First-principles data

When Fe3Pt2Ni5(1 1 0) (space group P4/mmm) (5.5 Å film) is calculated with HSE06 hybrid DFT, the calculated band gap is 0.00 eV.
We ran DFT (PBEsol) on V2GeO6(1 0 0) (space group C2/m) (6.9 Å film) and found that its calculated band gap is 0.00 eV.